wurtz-kesterite Ag₂S₄SiZn, at 6 GPa
functional: HSE06
volume per atom: 19.5 Å^3/atom

AlSi₂Y [P3̄m1, No. 164]
functional: LDA
volume per atom: 18.6 Å^3/atom

Al₅Mo [P321, No. 150]
functional: r²SCAN
E_f: -0.27 eV per atom

Rh3Te2 [R32]
functional: PET-OMat-S (machine-learned potential)
remark: without LO-TO splitting
highest phonon wavenumber at q = 0 (without LO–TO splitting): 207 cm^-1